First-principles data

* amorphous HfO₂ surface bearing 6.7 OH groups per nm², reaction O-H* + HfCl4 → O-HfCl3* + HCl at a full inhibitor layer of butyltrihydroxysilane (bound by Si(nBu)(OH)3 + OH* → SiC4H11O3* + H2O; 4.2 per nm²), supercell area 1.19 nm², p_gas = 10 Pa: transition-state theory on optB88-vdW//r²SCAN+rVV10 (remark: not checked against measurements; an unconfirmed saddle; one patch of a glass that a learned potential made; other bonds change too; the reference layer relaxed to a lower form; with estimated vibrations) log10(k/s⁻¹) from the adsorbed state at 250 °C 0.0
* Mo(110) surface covered by half a monolayer of oxygen on triply coordinated sites in a (2×1) pattern, tetrakis(ethylmethylamido)hafnium adsorbed, cell footprint 1.12 nm²: r²SCAN+rVV10 (remark: crowded by its periodic images) minimum interatomic distance between Hf of the adsorbed molecule and O of the substrate surface 2.18 Å, minimum interatomic distance between Hf of the adsorbed molecule and Mo of the substrate surface 3.15 Å, minimum interatomic distance between N of the adsorbed molecule and Mo of the substrate surface 2.34 Å, adsorption-induced elongation of the molecule's longest-stretched Hf-N bond 16 %, sum of the Bader net atomic charges over the adsorbed molecule 0.27 e
* TiN (100), bare, reaction Ru(tmm)(CO)3 → Ru(tmm)(CO)2* + CO* (Ru(tmm)(CO)3 = tricarbonyl(trimethylenemethane)ruthenium) at a full inhibitor layer of methanesulfonic acid (bound by MeSO3H → CH3SO3* + ½ H2; 5.6 per nm²), less one molecule per cell,, supercell area 1.78 nm², p_gas = 10 Pa: transition-state theory on r²SCAN+rVV10 (remark: not checked against measurements; its electronic state is in doubt; with estimated vibrations) activation energy for reaction out of the adsorbed state from the Arrhenius equation at 250 °C 1.82 eV, log10 of the prefactor of the reaction from the adsorbed state in s⁻¹ at 250 °C 11.3, log10(k/s⁻¹) from the adsorbed state at 250 °C -6.2, log10 k_r (reverse reaction, k_r in s⁻¹) at 250 °C 2.3, log10 of the gross forward rate per site in s⁻¹ at 250 °C, not corrected for the reverse reaction -12.8
* Ru(0001) surface covered by a quarter monolayer of oxygen on hcp sites in a (2×2) pattern, reaction Ru(EtCp)2 → C14H17Ru* + H* (by C-H scission, on the surface's metal atoms; Ru(EtCp)2 = bis(ethylcyclopentadienyl)ruthenium) at a full inhibitor layer of (dimethylamino)trimethylsilane (bound by SiMe3(NMe2) → SiC3H9* + C2H6N*; 1.1 per nm²), less one molecule per cell,, cell footprint 1.76 nm²: r²SCAN+rVV10 reacting C–H bond distance at the saddle point 1.65 Å, reacting H–Ru bond distance at the saddle point 1.73 Å, reacting C–Ru bond distance at the saddle point 2.11 Å
* bare Cu(111) surface, (1-ethyl-1,4-cyclohexadiene)(ethylbenzene)ruthenium adsorbed on a full inhibitor layer of pyridine (bound by pyridine → C5H4N* + ½ H2; 4.7 per nm²), supercell area 1.48 nm², p_gas = 10 Pa: transition-state theory on rev-vdW-DF2//r²SCAN+rVV10 (remark: not checked against measurements; with estimated vibrations) common logarithm of the fraction of sites occupied by the intact molecule at equilibrium at 250 °C, disregarding reactions -10.3
* β-Si3N4(0001) with 6.0 OH and 6.0 NH per nm², carrying the product of O-H* + Mo(C6H6)2 → O-Mo(C6H6)(C6H6·H)*, reaction Mo(C6H6)(C6H6·H)* + H2 → Mo(C6H6·H)(H2)* + C6H6 (with the co-reactant's H-H bond parted), supercell area 1.50 nm², p_gas = 10 Pa: transition-state theory on rev-vdW-DF2//r²SCAN+rVV10 (remark: not checked against measurements; a lower path may exist; a structure isn't fully relaxed; its electronic state is in doubt; the saddle may be that of another motion; the slab has a lower form) log10(r_net / s⁻¹) per site at 150 °C, competing reactions neglected -7.3, log10(r_net / s⁻¹) per site at 250 °C, competing reactions neglected -5.0, log10(r_net / s⁻¹) per site at 350 °C, competing reactions neglected -3.5, log10(r_net / s⁻¹) per site at 450 °C, competing reactions neglected -2.4
* hydroxylated α-cristobalite SiO₂(101) (4.9 single silanols/nm²), reaction O-H* + HfCl4 → O-HfCl3* + HCl at a full inhibitor layer of (dimethylamino)trimethylsilane (bound by SiMe3(NMe2) + H* → SiC3H9* + C2H7N; 2.5 per nm²), less one molecule per cell,, cell footprint 1.63 nm²: r²SCAN+rVV10 (remark: not checked against measurements) net reaction energy with reactants and products at infinite separation -0.16 eV
* bare W(110), bis(ethylcyclopentadienyl)ruthenium adsorbed on a full inhibitor layer of butanethiol (bound by BuSH → C4H9S* + ½ H2; 6.1 per nm²), 1.48 nm² cell: r²SCAN+rVV10 (remark: not checked against measurements) energy change on adsorption of the intact molecule (negative if bound) -0.45 eV
* amorphous Al₂O₃ surface bearing 7.2 OH groups per nm², reaction O-H* + WCl5 → O-WCl4* + HCl at a full inhibitor layer of bis(dimethylamino)dimethylsilane (bound by SiMe2(NMe2)2 + H* → SiC4H12N* + C2H7N; 1.8 per nm²), cell footprint 1.11 nm²: optB88-vdW//r²SCAN+rVV10 (remark: not checked against measurements; one patch of a glass that a learned potential made; the slab has a lower form; the top may be a constrained point on the way into the layer) apparent barrier (transition state vs. separated reactants) -0.48 eV, E_TS(inhibited) − E_TS(uninhibited), each at its best site 0.92 eV
* amorphous Ta₂O₅ with 4.7 OH/nm² after O-H* + Ru(cymene)(chd) → O-Ru(cymene)(chd·H)*, reaction Ru(cymene)(chd·H)* + H2 → RuH(cymene)(chd·H)* + H* (with that H on an atom that held the fragment), cell footprint 1.27 nm²: r²SCAN+rVV10 (remark: one patch of a glass that a learned potential made; the slab has a lower form) H–O separation at the saddle point for the bond that forms 2.03 Å, Ru–H separation at the saddle point for the bond that forms 2.37 Å, H-H distance at the transition state, for a bond that the reaction breaks 0.76 Å, lower limit of the transition-state imaginary frequency 238 cm-1